Computed values

α-cristobalite SiO2(101) surface with a single-silanol density of 4.9 nm⁻², reaction O-SiMe2(NMe2)* + H → O-SiMe(NMe2)* + CH4 (ligand's removal by a hydrogen atom; following O-H* + SiMe2(NMe2)2 → O-SiMe2(NMe2)* + HNMe2; the grafted Si is bonded to one O of the surface), 1.63 nm² cell
functional: RPBE//r²SCAN+rVV10
remark: not checked against measurements
reverse reaction barrier, largest minimum-to-saddle-point rise: 1.89 eV

stepped Si(001)-(2×1) with rebonded SB steps, H-terminated except at the reaction site, reaction SiH2CH3* + H* → SiH2* + CH4(g) (elimination from an adsorbed fragment; the group's CH3 leaves with the other site's H) at two neighbouring rebonded atoms at a step's foot (Si-SiH2CH3 and Si-H), 4.73 nm² cell
functional: r²SCAN+rVV10
remark: not checked against measurements; other bonds change too; the path's product lies well above the lowest
backward barrier from the adsorbed products: 1.82 eV

Ge(100)-(2×1), with one Br on each dimer atom, etch step (*Ge)GeBr3 + HBr(g) → *GeH + GeBr4(g) (HBr breaking the last Ge-Ge back bond; once the site has reacted with 2 Br2), 1.28 nm² cell
functional: rev-vdW-DF2//r²SCAN+rVV10
remark: r2SCAN+rVV10 missed its lab check on barriers; a barrierless path may exist; a higher saddle may lie on the way; includes the strain of a crowded layer; may include the relief of strain in an etched pit; other bonds change too; the saddle covers only a later part of the step; the saddle covers only part of the step
backward barrier from the surface-bound products: 1.87 eV

clean GaN(0001)-2×2 with Ga adatoms, reaction Al(CH3)3(g) → Al(CH3)2* + CH3* (dissociative adsorption; Al(CH3)2 goes to the Ga rest atom and CH3 to the Ga adatom) at an adatom and the nearest rest atom (bare Ga and bare Ga), 1.05 nm² cell
functional: r²SCAN+rVV10
remark: this method missed its lab check on barriers; a higher saddle may lie on the way; the saddle covers only a later part of the step; the saddle covers only part of the step
activation energy of the reverse reaction: 0.29 eV

OH/NH-terminated β-Si3N4(0001) (6.0 OH/nm², 6.0 NH/nm²), etch step (*N)SiF3 + HF(g) + NH3(g) → *NH + NH3(g) + SiF4(g) (HF breaking the last Si-N back bond, with NH3 as the proton's relay; once the site has reacted with 2 HF), 1.50 nm² cell
functional: RPBE//r²SCAN+rVV10
remark: r2SCAN+rVV10 missed its lab check on barriers; a higher saddle may lie on the way; the surface is metastable, as it has a lower form
backward barrier from the surface-bound products: 1.88 eV

Si dangling bond with one Ge and two O back-bonds close to the interface between a SiO2 overlayer and Ge(001), 1.1 Å into the amorphous SiO2 from interface 2, total charge 0, reaction: Si• + NH3 → Si-NH2 + H
functional: hybrid DFT (HSE06)
remark: one path at one site in one model; the bonds that change differ from those named; the released atom ends up bonded, not free; an end point may not be fully relaxed; more than one step, with one saddle converged; the path dips below its end; the products have a lower arrangement; not checked against measurements
reverse reaction barrier: 0.32 eV

clean AlN(10-10), etch step *AlCl2 + Cl2(g) → *AlCl2-Cl + Cl (on 1 Al and 1 N), where Cl is shared with Al (Cl2 splitting its Cl-Cl bond; once the site has reacted with 2 Cl2), 0.93 nm² cell
functional: HSE06-D3(BJ)//r²SCAN+rVV10
remark: not checked against measurements; a barrierless path may exist; a higher saddle may lie on the way; a lower path may exist; other bonds change too; the product is barely a minimum; the product isn't quite the equation's; the saddle covers only a later part of the step; the saddle covers only part of the step
activation energy of the reverse reaction: 0.00 eV